DFT results

According to HSE06+D3(BJ), Bi2Sb4Se3Te6 in Cm has a theoretical band gap of 0.44 eV. According to hybrid DFT (HSE06), a ZnVO3(001) slab in Pnma (slab thickness = 10.1 Å) (remark: doubtful) has a theoretical band gap of 0.47 eV. At the DFT-PBEsol level, the neutral La vacancy (V_La) (site 1 of 2) in LaZnAl in Imm2 (24-atom simulation cell) (remark: doubtful: the average over energy may be far from the value at the Fermi level itself, and can even change the other way) shows a density of states within about 0.4 eV of the Fermi level of 0.586 states/eV per atom. At the DFT (LDA) level, the neutral Na vacancy (V_Na) in Rb2NaAsF6 in Fm-3m (relative to the pure elements, supercell of 40 atoms) (remark: doubtful: it includes the strain energy of another functional's geometry) shows a defect formation energy of 4.70 eV. At the DFT-PBEsol level, a CoAsTe(001) slab in P2_13 (slab thickness = 5.9 Å) shows an ionization energy of 4.66 eV. According to DFT (LDA), a MgNiIn(100) slab in Pnma (slab thickness = 17.0 Å) has a theoretical band gap of 0.00 eV. According to DFT (r2SCAN), Ag3Hg2In3Te2Se6 in P1 has a volume of 29.8 Å³/atom. According to DFT (r2SCAN), Ag3CuZn12 in P4/mmm has a density of states within about 0.4 eV of the Fermi level of 0.261 states/eV per atom. According to hybrid DFT (HSE06), a neutral Te vacancy (3-fold site) in Sn2Te3 in R-3m (35-atom cell) has a density of states within about 0.4 eV of the Fermi level of 0.408 states/eV per atom. At the MVS level, MnFe3Pt in Fmm2 (remark: doubtful: the cells may differ in a second way, such as a distortion that only some of them made, so their differences needn't come from the stated change) shows a net moment of 2.49 μB/atom. According to DFT (r2SCAN), a neutral O vacancy (site 2 of 5) in H4MnPO5F in P-1 (24-atom cell, from the pure elements) (remark: doubtful: it includes the strain energy of another functional's geometry) has a defect formation energy of 4.63 eV. At the SevenNet-l3i5 (machine-learned potential) level, a substitutional O impurity at the S site (O_S) (site 1 of 2) in TaS2 in R-3m (1/16 substitution) (remark: doubtful: it includes the strain energy of another functional's geometry) shows a substitution energy of -1.59 eV. At the hybrid DFT (HSE06) level, Ag4CdHgBr8 in Amm2 shows a density of 4.787 g/cm³, a mean distance to the nearest neighbour of 2.665 Å, a lattice constant a of 8.897 Å, a lattice constant b of 8.890 Å, a lattice constant c of 12.14 Å and a mean distance from Hg to its 4 nearest neighbours of 2.656 Å. At the optB86b-vdW level, an Au2GaSb(110) slab in I-42d (slab thickness = 11.2 Å) (remark: doubtful: the cells may differ in a second way, such as a distortion that only some of them made, so their differences needn't come from the stated change) shows a work function of 4.70 eV. According to r2SCAN+SOC, Se substituting for N in Zr6NO in R-3 (1 in 4) has a substitution energy of 2.47 eV. At the r2SCAN+rVV10 level, the neutral Fe vacancy (V_Fe) (11-fold site) in FeNiB in Pmma (relative to the pure elements, supercell of 36 atoms) (remark: doubtful: it includes the strain energy of another functional's geometry) shows a defect formation energy of 1.70 eV. According to hybrid DFT (HSE06), Hf2ZrTiO8 in P-42m has a lattice constant a of 5.050 Å and a lattice constant c of 5.048 Å. At the MGGAC level, a substitutional Ge impurity at the Ga site (Ge_Ga) in GaNbO4 in I-4 (1/4 substitution) shows a theoretical widest gap near the Fermi level of 4.345 eV and a theoretical gap between filled and empty levels of 0.724 eV. According to hybrid DFT (HSE06), the neutral C vacancy (V_C) in Zr4CO in Pnc2 (relative to the pure elements, supercell of 24 atoms) (remark: doubtful: it includes the strain energy of another functional's geometry) has a defect formation energy of 1.72 eV. According to EV93, a neutral P vacancy in BaTiP2S8 in P-3 (36-atom cell) has a net spin moment of the cell of 0.999 μB and a largest spin moment on one atom of 0.234 μB. According to DFT (r2SCAN), AgSn4 in Ccce has a bulk modulus of 56 GPa. At the DFT (r2SCAN) level, MoAl in P4/nmm shows a volume of 15.2 Å³/atom. According to MS-B86bl, a (100) film of Na3CrO4 (about 10 Å thick (on the ordered crystal's own axes), with Se for the outermost O) has an ionization energy of 4.82 eV. At the DFT (LDA) level, the (101) surface of VIr2 in I41/amd (11.2 Å film) (remark: doubtful: it includes the strain energy of another functional's geometry) shows a surface energy of 3.91 J/m2.